Formula & System & Method & Remark & Transition-state energy relative to that on the clean surface, both referenced to the gas phase [eV] \\
\hline
the reaction Ru(C2H5)Cp(CO)2* → Ru(C2H4)Cp(CO)2* + H* on Ru(10-15) precovered with 1.8 (Cp) per nm² & 1.69 nm² cell & RPBE//rev-vdW-DF2 & the barrier may be far too high, as the path may not begin at the reactant's lowest pose; it binds differently on the clean surface & 0.27 \\